Li5Ni2Cu13 in R-3m; DFT-r2SCAN; formation energy 0.03 eV per atom
NdThGeP in I41md; DFT-PBEsol; formation energy -1.17 eV per atom
MnThI6 in C2; r2SCAN+U+rVV10; formation energy -1.17 eV per atom
CeCdV2O8 in I-4m2; DFT-r2SCAN; formation energy -2.67 eV per atom
LuCuS2 in Pnma; DFT-r2SCAN; formation energy -1.55 eV per atom
NaMnFeF8 in Imm2; DFT-PBE; formation energy -2.31 eV per atom
Tl2BI6 in I-42m; DFT-r2SCAN; formation energy -0.37 eV per atom
Rb3Au2 in P4/mbm; DFT-r2SCAN; formation energy -0.25 eV per atom
KNaNb2O6 in Imm2; DFT-r2SCAN; formation energy -2.75 eV per atom
CsK2Zn3Sb3 in P63/mcm; r2SCAN+rVV10; formation energy -0.48 eV per atom
Na5Mn2BiP2 in Cmcm; r2SCAN+rVV10; formation energy -0.56 eV per atom
Gd3Ni2 in R-3; DFT-r2SCAN; formation energy -0.24 eV per atom
CaMgN2 in P63/mmc; DFT-r2SCAN; formation energy -0.62 eV per atom
YRhSi3 in I4mm; DFT-r2SCAN; formation energy -0.80 eV per atom
arsenopyrite-type FeAsSe, no spin; DFT-r2SCAN; formation energy -0.20 eV per atom
rock-salt DyS; DFT-r2SCAN; formation energy -2.27 eV per atom
LiFe4AlO8 in C2/m; DFT-r2SCAN; formation energy -2.03 eV per atom
PbBi2O4 in I4/mmm; r2SCAN+rVV10; formation energy -1.14 eV per atom
SrYbHf2O6 in Pmc21; DFT-r2SCAN; formation energy -3.62 eV per atom
Hf3WCo2 in P4/mmm; DFT-r2SCAN; formation energy -0.19 eV per atom
SrCaRh4Ge4 in P4/mmm, no spin; DFT-r2SCAN; formation energy -0.86 eV per atom
TlMnF4 in C2/c; r2SCAN+U+rVV10; formation energy -2.56 eV per atom
Tl2CuBeF6 in P-1; DFT-r2SCAN; formation energy -2.37 eV per atom
SrSO4 in I41/a; DFT-r2SCAN; formation energy -2.39 eV per atom; vs observed: SrSO4 (Pnma): formation enthalpy -1453.1 kJ/mol (298 K)
Mn2ZrW2I14 in P1; DFT-r2SCAN; formation energy -0.56 eV per atom
stibioclaudetite (SbAsO3); r2SCAN+rVV10; formation energy -1.39 eV per atom
cubic LaMn7O12; DFT-r2SCAN; formation energy -2.32 eV per atom
FePO4 in Fddd; DFT-r2SCAN; formation energy -2.08 eV per atom; vs observed: FePO4 (heterosite, Pnma): formation enthalpy -299.6 kcal/mol
LiYP2Se6 in P-31c; r2SCAN+D4; formation energy -0.88 eV per atom
LiTa2Os5B2 in P4/mbm; DFT-PBE; formation energy -0.24 eV per atom
TlMoO4 in I41/a, no spin; DFT-r2SCAN; formation energy -1.66 eV per atom
Nb7Si2O11 in P-3m1; DFT-PBEsol; formation energy -2.23 eV per atom